Calculated properties

Formula  Space group  Method  Formation energy [eV/atom]
BaRa2Te3  P-3m1  DFT-HSE06  -1.96